Q: What does r2SCAN give for a randomly substituted solid solution of Ni₁.₅Cu₁.₅Pt (space group No. 221)?
A: The E_f is -0.09 eV/atom.